compound & symmetry & system & theory & remark & result & experiment \\
\hline
(100) KHg2 surface & No. 74 & 5.1 Å film & PBEsol & doubtful & density of states within about 0.2 eV of the Fermi level 0.395 states/eV per atom & - \\
CuInW2O8 & C2/c & - & r²SCAN & doubtful: it includes the strain energy of another functional's geometry & formation energy -2.01 eV per atom & - \\
(11-20) PtCuSn2 surface & No. 164 & 6.2 Å film & PBEsol & - & density of states within about 0.2 eV of the Fermi level 0.475 states/eV per atom & - \\
PdSn4 & Ccce & (001) surface, 9.6 Å film & r²SCAN & doubtful: the cells may differ in a second way, such as a distortion that only some of them made, so their differences needn't come from the stated change & work function 4.51 eV & - \\
(100) GaAl2SbAs2 surface & No. 119 & 6.3 Å film & r²SCAN & - & electron affinity 4.87 eV & - \\
(001) rutile CrO2 surface & - & 7.2 Å film & WC & - & magnetic moment 0.67 μB per atom & - \\
AuCu3-type LaTl3 & - & mercury incorporated on the thallium sublattice, 1 in 24 & PET-MAD-S 1.6 (machine-learned potential) & - & substitution energy 0.09 eV & - \\
(001) rock-salt PbS surface & - & 14.8 Å film & HSE06@PBE & - & calculated smallest direct gap 1.227 eV & bulk PbS (rocksalt, Fm-3m): smallest direct gap = 0.41 eV (300 K) \\
(110) zinc-blende GaSb surface & No. 216 & 8.6 Å film & PBEsol & - & electron affinity 4.05 eV & electron affinity = 4.06 eV (single crystal, (110) face, photoelectric threshold minus gap) \\
Rb2ClBr & No. 123 & - & PBEsol & - & volume 31.5 Å³ per atom & - \\
SnGeO4 & Pmn21 & (100) surface, 9.3 Å film & PBE & - & ionization energy 6.67 eV & - \\
Hf3ZrO8 & No. 25 & neutral hafnium monovacancy (site 1 of 2), 24-atom cell & r²SCAN & - & calculated widest gap near the Fermi level 4.059 eV; calculated gap between filled and empty levels 0.000 eV & - \\